First-principles data

When an O atom (bonded to 2 In and 1 Ga; 2.96 Å from the defect) at interstitial H (charge -1; as a hydroxyl; nearest metals Ga at 2.4 Å, Ga at 2.5 Å, Ga at 2.7 Å, In at 2.8 Å and Ga at 2.9 Å) in amorphous InGaZnO₄ is calculated with HSE06 on r2SCAN geometries (remark: such values missed their lab check; a learned potential made the glass; it may ionize in a larger cell; metals trap two of the electrons, and in HSE06 such forms are almost never as stable as charge +1), the ¹⁷O quadrupole coupling constant (C_Q) is 5.72 MHz.